Simulation summary

Calculations on PbZnTe2 (space group R3m) (+2% (0001) biaxial strain) with HSE06+D3 yield a theoretical VBM–CBM gap of 1.0 eV.